DFT results

CoCuSn8 (C222) | vdW-DF-cx | calculated band gap 0.00 eV
cubic AlSb | GW (G0W0@PBE) | calculated band gap 1.70 eV [experiment: band gap 1.6 eV (300 K)]
BiSbTe3, sheet | HSE06 hybrid DFT | calculated band gap 1.13 eV
LiTaO3 (R-3c) | RPBE | calculated band gap 3.34 eV [experiment: LiTaO3 (R3c): band gap 4.7 eV]
Ga3AlP4 (Amm2) | PBE0@PBE | calculated band gap 2.89 eV
W2S3Se (P3m1) | PBE0@PBE | calculated band gap 1.92 eV
Ge11Sn (P3m1) | HSE06 hybrid DFT (remark: doubtful: the step to a band edge, which was taken from another method's bands, may not hold here) | calculated band gap 0.00 eV
CuBr-IV (P4/nmm), (001) plane strained biaxially by +2.25%, remaining dimensions unchanged | HSE06 hybrid DFT (remark: doubtful: a control may not isolate what it is meant to, or may not be quite as described) | calculated band gap 2.46 eV [experiment: unstrained CuBr (γ, cubic, F-43m): band gap 3.08 eV (direct, at low temperature)]
Sn2Ge3Si3 (Cm) | optB88-vdW | calculated band gap 0.00 eV
Cs2Tl2BrCl5 (I4mm), -2.4% uniaxial strain along [100] | HSE06@PBE | calculated band gap 1.23 eV
Co2GeSi (P21), uniaxially strained by -0.75% along [100] | DFT-LDA | calculated band gap 0.00 eV
rutile (TiO2), uniaxially strained by +3% along [001] | HSE06 hybrid DFT | calculated band gap 3.34 eV [experiment: unstrained TiO2 (rutile, P42/mnm): band gap 3.02 eV (indirect)]
In2GaAlP4 (R3m) | SCAN | calculated band gap 1.24 eV [experiment: Al0.25Ga0.25In0.5P (alloy, F-43m): band gap 2.25 eV (disordered alloy, at direct-indirect crossover composition)]
Ni2SiGe (Pmc21) | DFT (PBE) | calculated band gap 0.00 eV
W4MoN5 (P-6m2) | DFT (PBEsol) | calculated band gap 0.00 eV
Ru2Rh (Immm) | DFT (PBEsol) | calculated band gap 0.00 eV